DFT results

Formula & Space group & Case & Functional & Remark & Binding energy (positive if they attract) [eV] \\
\hline
Mo & Im-3m, #229 & Ru_Mo–S_Mo defect pair, supercell size 108 sites, actual separation 4.65 Å, lattice-site separation 4.46 Å, 1 shared neighboring host atom & RPBE on rescaled r2SCAN geometries & the same calculation in r2SCAN missed its lab check on indium's pairs in Cu and Ag & 0.026 \\